{"formula": "Fe7MnY4O20", "sg": "P2", "xc": "r2SCAN+U", "formation energy per atom [eV per atom]": -2.36}
{"formula": "Sc2GeO5", "sg": "C2/c", "xc": "hybrid DFT (HSE06)", "formation energy per atom [eV per atom]": -3.02}
{"formula": "SrHfAs2O8", "sg": "C2/m", "xc": "DFT (r2SCAN)", "formation energy per atom [eV per atom]": -2.39}
{"formula": "Zn2Nd2SbAsO2", "sg": "P2/m", "xc": "hybrid DFT (HSE06)", "formation energy per atom [eV per atom]": -1.80}
{"formula": "OsSi2P4", "sg": "Cm", "xc": "DFT (r2SCAN)", "formation energy per atom [eV per atom]": -0.38}
{"formula": "CoCsGeO4", "sg": "Pna21", "xc": "r2SCAN+U", "formation energy per atom [eV per atom]": -1.68}
{"formula": "AlWFe2", "sg": "Fm-3m", "xc": "DFT (r2SCAN)", "formation energy per atom [eV per atom]": -0.11}
{"formula": "Ge11O16", "sg": "P1", "xc": "DFT (r2SCAN)", "formation energy per atom [eV per atom]": -1.51}
{"formula": "Sn5In2Ni9Cs", "sg": "P-6m2", "xc": "r2SCAN+rVV10", "formation energy per atom [eV per atom]": -0.17}
{"formula": "AlInO3", "sg": "R3c", "xc": "hybrid DFT (HSE06)", "formation energy per atom [eV per atom]": -2.33}
{"formula": "Ga2BeSiN4", "sg": "Pna21", "xc": "DFT (r2SCAN)", "formation energy per atom [eV per atom]": -1.00}
{"formula": "Ga3AlO6", "sg": "Ia-3", "xc": "DFT (r2SCAN)", "formation energy per atom [eV per atom]": -2.35}
{"formula": "ecandrewsite (zinc metatitanate)", "xc": "r2SCAN+U", "formation energy per atom [eV per atom]": -2.67, "measured": "formation enthalpy = -309.1 kcal/mol (298 K)"}
{"formula": "Rh8Ni", "sg": "I4/mmm", "xc": "DFT (r2SCAN)", "formation energy per atom [eV per atom]": 0.03}
{"formula": "Hf11Al3B16", "sg": "P-6m2", "xc": "DFT (r2SCAN)", "formation energy per atom [eV per atom]": -0.93}
{"formula": "NaGeSi2As3", "sg": "P63/m", "xc": "r2SCAN+rVV10", "formation energy per atom [eV per atom]": -0.21}
{"formula": "Be2HfMg3B26", "sg": "P-1", "xc": "DFT (r2SCAN)", "formation energy per atom [eV per atom]": -0.15}
{"formula": "BiAlTi5", "sg": "I4/mmm", "xc": "DFT (r2SCAN)", "formation energy per atom [eV per atom]": -0.24}
{"formula": "Pt2GeSi", "sg": "Pmc21", "xc": "DFT (r2SCAN)", "formation energy per atom [eV per atom]": -0.58}
{"formula": "CdZn19Sn20N40", "sg": "P1", "xc": "hybrid DFT (HSE06)", "formation energy per atom [eV per atom]": 0.04}
{"formula": "GeWO4", "sg": "Cmmm", "xc": "r2SCAN+U", "formation energy per atom [eV per atom]": -1.95}
{"formula": "MgCd3Se4", "sg": "P-43m", "xc": "r2SCAN+rVV10", "formation energy per atom [eV per atom]": -0.91}
{"formula": "PtV8Si7As8", "sg": "P-4m2", "xc": "DFT (r2SCAN)", "formation energy per atom [eV per atom]": -0.44}
{"formula": "ordered Hg0.25Zn0.75", "sg": "P63/mmc", "xc": "r2SCAN+rVV10", "formation energy per atom [eV per atom]": 0.08}
{"formula": "Hf2CrN4", "sg": "Fd-3m", "xc": "DFT (r2SCAN)", "formation energy per atom [eV per atom]": -1.20}
{"formula": "ordered Ni4Ga0.5Al0.5", "sg": "P63/mmc", "xc": "DFT (r2SCAN)", "formation energy per atom [eV per atom]": -0.25}
{"formula": "CaRh2B2", "sg": "Fddd", "xc": "r2SCAN+rVV10", "formation energy per atom [eV per atom]": -0.68}
{"formula": "ordered Ta7Te3.5Se9.5", "sg": "R3", "xc": "r2SCAN+rVV10", "formation energy per atom [eV per atom]": -0.75}
{"formula": "HgNa2Te", "sg": "Fm-3m", "xc": "r2SCAN+rVV10", "formation energy per atom [eV per atom]": -0.77}
{"formula": "Si13Se2", "sg": "P-4m2", "xc": "r2SCAN+rVV10", "formation energy per atom [eV per atom]": -0.06}
{"formula": "KLi2Ba2H5Cl2", "sg": "I4/mmm", "xc": "DFT (r2SCAN)", "formation energy per atom [eV per atom]": -1.11}
{"formula": "CaCu2O4", "sg": "P42/mmc", "xc": "DFT (r2SCAN)", "formation energy per atom [eV per atom]": -1.36}